Sr₂Ag₂Pd₂ZnGe₃ (P4̄m2), (1,1) superlattice by DFT-LDA => mean density of states in a window of roughly ±0.4 eV centred on EF 0.440 states/eV per atom
magnesium manganese selenide (MgMnSe₂) (P4/nmm), (2,2) superlattice by DFT (PBEsol) (remark: not the ground state) => mean density of states in a window of roughly ±0.4 eV centred on EF 0.219 states/eV per atom, near-EF spin polarization -18.85 %, largest on-site spin moment 4.375 Bohr magnetons
nickel platinum germanide (NiPtGe₄) (P2₁2₁2), (2,2) superlattice by DFT (PBEsol) => mean density of states in a window of roughly ±0.4 eV centred on EF 0.374 states/eV per atom, arithmetic mean of the Voigt and Reuss shear moduli 53.78 GPa, Hill-averaged Young's modulus 141.3 GPa, Poisson's ratio νH in the Hill approximation 0.314, speed of sound (longitudinal, polycrystalline) 4.636 km/s, polycrystalline transverse sound velocity 2.416 km/s
platinum nickel germanide (PtNiGe) (P4/nmm) by r2SCAN-L => mean density of states in a window of roughly ±0.4 eV centred on EF 0.233 states/eV per atom
La₂Pd₄Sb₂AsP (P2₁/m), (2,2) superlattice by HSE06 hybrid DFT => mean density of states in a window of roughly ±0.4 eV centred on EF 0.278 states/eV per atom
MgAlY6C2 (P4/mmm), 1 + 1 superlattice by BLYP => mean density of states in a window of roughly ±0.4 eV centred on EF 0.743 states/eV per atom
CVMo (P3m1), (1,1) superlattice by DFT-LDA => mean density of states in a window of roughly ±0.4 eV centred on EF 0.504 states/eV per atom
Nb-Ni compound NbNi₂ (Immm) by WC => mean density of states in a window of roughly ±0.4 eV centred on EF 0.747 states/eV per atom